First-principles data

compound	symmetry	system	method	remark	result	lab value
AlSb	Pm-3n	-	r2SCAN+rVV10	-	B0 43 GPa	AlSb (zincblende, F-43m): bulk modulus 57 GPa (EDXD)
Cu2SiSe2S	Cmc21	-	HSE06+D3	-	calculated direct band gap 2.26 eV; calculated band gap with SOC 2.00 eV; ρ 5.05 g cm⁻³; formation energy with respect to competing phases 20 meV atom⁻¹	-
cubic La3CSb	Pm-3m	-	r2SCAN+rVV10	-	formation energy from the elements -0.72 eV per atom	-
monoclinic Nb2Sb3S4	Pm	(0 0 1)-oriented surface	r2SCAN+D4	-	E_surf 0.23 J/m²	-
LiPaO3	R-3m	(0001) surface	r2SCAN+rVV10	-	E_surf 0.75 J/m²	-
orthorhombic HoIrGe	Pnma	-	DFT-r2SCAN	4f moments left out	net magnetic moment μ 0.00 μB/atom	-
rhombohedral NaRhSeS	R3m	-	r2SCAN+rVV10	-	formation energy from the elements -0.87 eV per atom	-
monoclinic Ba8Bi2O11	P21/c	-	DFT-r2SCAN	-	B0 59 GPa	-
orthorhombic AuAl	Pnma	(1 1 0)-oriented surface	DFT-r2SCAN	-	vacuum work function 4.44 eV	-
rhombohedral GaSeBr	R3m	-	HSE06+D3	-	calculated E_gap 2.72 eV	-
hexagonal Ti2Co3Si	P63/mmc	(10-10)-oriented surface	DFT-r2SCAN	-	vacuum work function 4.44 eV	-
tetragonal CuRhZrS4	P4122	-	DFT-HSE06	-	calculated E_gap 1.55 eV	-
trigonal ScGa3Al2	P-3m1	(01-12)-oriented surface	DFT-r2SCAN	-	E_surf 0.98 J/m²	-
CaMg2AsP	P21/m	-	DFT-r2SCAN	-	ρ 2.89 g cm⁻³; formation energy with respect to competing phases 3 meV atom⁻¹; E_coh 3.50 eV per atom	-
rhombohedral Ba2P	R-3m	-	r2SCAN+rVV10	-	G 7 GPa; E 17 GPa	-
cubic WN2	Fd-3m	(3 1 1)-oriented surface	r2SCAN+rVV10	may be polar	E_surf 1.47 J/m²	-